## Pd2Al3 (P-3m1, trigonal)
DFT-PBEsol results
remark: not checked against measurements
unbound Schottky defect formation energy per f.u.: 8.21 eV
energy to form two complementary antisites, unbound and far apart: 2.89 eV
palladium vacancy-interstitial pair formation energy, defects far apart: 1.45 eV
aluminum vacancy-interstitial pair formation energy, defects far apart: 2.56 eV

## HfAl (Cmcm, orthorhombic)
DFT-PBEsol results
remark: not checked against measurements
unbound Schottky defect formation energy per f.u.: 5.17 eV
energy to form two complementary antisites, unbound and far apart: 2.35 eV
hafnium vacancy-interstitial pair formation energy, defects far apart: 6.88 eV
aluminum vacancy-interstitial pair formation energy, defects far apart: 5.32 eV

## LiAl (Fd-3m, cubic)
RPBE results
remark: not checked against measurements
unbound Schottky defect formation energy per f.u.: 0.28 eV
energy to form two complementary antisites, unbound and far apart: 0.74 eV
lithium vacancy-interstitial pair formation energy, defects far apart: 1.83 eV
aluminum vacancy-interstitial pair formation energy, defects far apart: 2.98 eV

## Cu3Al (Pmmn, orthorhombic), a < b setting
RPBE results
remark: not checked against measurements
unbound Schottky defect formation energy per f.u.: 3.92 eV
energy to form two complementary antisites, unbound and far apart: 0.64 eV
copper vacancy-interstitial pair formation energy, defects far apart: 3.72 eV
aluminum vacancy-interstitial pair formation energy, defects far apart: 4.57 eV

## VSi2 (P6222, hexagonal)
DFT-r2SCAN results
remark: not checked against measurements
unbound Schottky defect formation energy per f.u.: 6.41 eV
energy to form two complementary antisites, unbound and far apart: 5.55 eV
vanadium vacancy-interstitial pair formation energy, defects far apart: 7.79 eV
silicon vacancy-interstitial pair formation energy, defects far apart: 6.72 eV

## YSi (Cmcm, orthorhombic)
RPBE results
remark: not checked against measurements
unbound Schottky defect formation energy per f.u.: 3.85 eV
energy to form two complementary antisites, unbound and far apart: 6.96 eV
yttrium vacancy-interstitial pair formation energy, defects far apart: 8.34 eV
silicon vacancy-interstitial pair formation energy, defects far apart: 4.86 eV

## Al2Y (Fd-3m, cubic)
DFT-PBEsol results
remark: not checked against measurements
unbound Schottky defect formation energy per f.u.: 5.21 eV
energy to form two complementary antisites, unbound and far apart: 3.42 eV
aluminum vacancy-interstitial pair formation energy, defects far apart: 5.32 eV
yttrium vacancy-interstitial pair formation energy, defects far apart: 7.66 eV

## W5Si3 (I4/mcm)
RPBE results
remark: not checked against measurements
unbound Schottky defect formation energy per f.u.: 3.49 eV
energy to form two complementary antisites, unbound and far apart: 1.92 eV
tungsten vacancy-interstitial pair formation energy, defects far apart: 5.84 eV
silicon vacancy-interstitial pair formation energy, defects far apart: 5.65 eV

## Al3V (I4/mmm), D022 structure
DFT-r2SCAN results
remark: not checked against measurements; uses lower magnetic states in which it wasn't relaxed
unbound Schottky defect formation energy per f.u.: 7.24 eV
energy to form two complementary antisites, unbound and far apart: 3.45 eV
aluminum vacancy-interstitial pair formation energy, defects far apart: 7.09 eV
vanadium vacancy-interstitial pair formation energy, defects far apart: 6.65 eV

## Al5Mo (R-3c)
DFT-r2SCAN results
remark: not checked against measurements
unbound Schottky defect formation energy per f.u.: 5.88 eV
energy to form two complementary antisites, unbound and far apart: 3.30 eV
aluminum vacancy-interstitial pair formation energy, defects far apart: 5.57 eV

## NiSi (Pnma, orthorhombic)
RPBE results
remark: not checked against measurements
unbound Schottky defect formation energy per f.u.: 2.49 eV
energy to form two complementary antisites, unbound and far apart: 3.74 eV
nickel vacancy-interstitial pair formation energy, defects far apart: 2.45 eV
silicon vacancy-interstitial pair formation energy, defects far apart: 4.55 eV

## Al3Ti (I4/mmm, tetragonal), TiAl3 prototype, Pearson symbol tI8
RPBE results
remark: not checked against measurements
unbound Schottky defect formation energy per f.u.: 7.65 eV
energy to form two complementary antisites, unbound and far apart: 2.45 eV
aluminum vacancy-interstitial pair formation energy, defects far apart: 4.24 eV
titanium vacancy-interstitial pair formation energy, defects far apart: 5.67 eV

## Ni3Si (Pm-3m, cubic)
RPBE results
remark: not checked against measurements; uses lower magnetic states in which it wasn't relaxed
unbound Schottky defect formation energy per f.u.: 5.93 eV
energy to form two complementary antisites, unbound and far apart: 2.06 eV
nickel vacancy-interstitial pair formation energy, defects far apart: 4.39 eV
silicon vacancy-interstitial pair formation energy, defects far apart: 5.65 eV

## ZrAl (Cmcm)
DFT-PBEsol results
remark: not checked against measurements
unbound Schottky defect formation energy per f.u.: 5.15 eV
energy to form two complementary antisites, unbound and far apart: 2.31 eV
zirconium vacancy-interstitial pair formation energy, defects far apart: 6.40 eV
aluminum vacancy-interstitial pair formation energy, defects far apart: 4.69 eV

## CaSi2 (R-3m, rhombohedral)
DFT-PBEsol results
remark: not checked against measurements
unbound Schottky defect formation energy per f.u.: 3.19 eV
energy to form two complementary antisites, unbound and far apart: 5.33 eV
calcium vacancy-interstitial pair formation energy, defects far apart: 4.64 eV
silicon vacancy-interstitial pair formation energy, defects far apart: 2.81 eV

## Al3Sc (Pm-3m)
RPBE results
remark: not checked against measurements
unbound Schottky defect formation energy per f.u.: 4.32 eV
energy to form two complementary antisites, unbound and far apart: 3.06 eV
aluminum vacancy-interstitial pair formation energy, defects far apart: 3.91 eV
scandium vacancy-interstitial pair formation energy, defects far apart: 5.06 eV

## PdSi (Pnma, orthorhombic)
DFT-r2SCAN results
remark: not checked against measurements
unbound Schottky defect formation energy per f.u.: 1.61 eV
energy to form two complementary antisites, unbound and far apart: 3.12 eV
palladium vacancy-interstitial pair formation energy, defects far apart: 2.90 eV
silicon vacancy-interstitial pair formation energy, defects far apart: 3.95 eV

## Cu2Al3 (P-3m1, trigonal)
DFT-r2SCAN results
remark: not checked against measurements
unbound Schottky defect formation energy per f.u.: 2.01 eV
energy to form two complementary antisites, unbound and far apart: 1.73 eV
copper vacancy-interstitial pair formation energy, defects far apart: 0.69 eV
aluminum vacancy-interstitial pair formation energy, defects far apart: 1.95 eV

## Al2Ti (Cmmm), with the a axis shorter than b
RPBE results
remark: not checked against measurements
unbound Schottky defect formation energy per f.u.: 4.42 eV
energy to form two complementary antisites, unbound and far apart: 2.13 eV
aluminum vacancy-interstitial pair formation energy, defects far apart: 5.18 eV
titanium vacancy-interstitial pair formation energy, defects far apart: 5.14 eV

## Re2Al (I4/mmm, tetragonal)
DFT-r2SCAN results
remark: not checked against measurements
unbound Schottky defect formation energy per f.u.: 8.15 eV
energy to form two complementary antisites, unbound and far apart: 2.77 eV
rhenium vacancy-interstitial pair formation energy, defects far apart: 10.84 eV
aluminum vacancy-interstitial pair formation energy, defects far apart: 10.40 eV

## RuAl (Pm-3m)
DFT-PBEsol results
remark: not checked against measurements; uses lower magnetic states in which it wasn't relaxed
unbound Schottky defect formation energy per f.u.: 5.01 eV
energy to form two complementary antisites, unbound and far apart: 2.29 eV
ruthenium vacancy-interstitial pair formation energy, defects far apart: 7.08 eV
aluminum vacancy-interstitial pair formation energy, defects far apart: 8.99 eV

## Al2Lu (Fd-3m, cubic)
DFT-PBEsol results
remark: not checked against measurements
unbound Schottky defect formation energy per f.u.: 5.23 eV
energy to form two complementary antisites, unbound and far apart: 2.99 eV
aluminum vacancy-interstitial pair formation energy, defects far apart: 5.44 eV
lutetium vacancy-interstitial pair formation energy, defects far apart: 7.81 eV

## Al6Re (Cmcm, orthorhombic)
RPBE results
remark: not checked against measurements
unbound Schottky defect formation energy per f.u.: 7.55 eV
energy to form two complementary antisites, unbound and far apart: 3.00 eV
aluminum vacancy-interstitial pair formation energy, defects far apart: 2.47 eV
rhenium vacancy-interstitial pair formation energy, defects far apart: 3.83 eV

## RhSi (Pnma, orthorhombic)
RPBE results
remark: not checked against measurements
unbound Schottky defect formation energy per f.u.: 3.92 eV
energy to form two complementary antisites, unbound and far apart: 5.69 eV
rhodium vacancy-interstitial pair formation energy, defects far apart: 4.97 eV
silicon vacancy-interstitial pair formation energy, defects far apart: 4.74 eV

## Al3Lu (Pm-3m, cubic)
RPBE results
remark: not checked against measurements
unbound Schottky defect formation energy per f.u.: 4.47 eV
energy to form two complementary antisites, unbound and far apart: 3.29 eV
aluminum vacancy-interstitial pair formation energy, defects far apart: 2.75 eV
lutetium vacancy-interstitial pair formation energy, defects far apart: 4.22 eV